DFT results

hybrid DFT (HSE06) gives the (100) surface of HgK$_{2}$GeSe$_{4}$ (I-42m) (15.9 Å film) a surface energy γ of 0.2 J/m².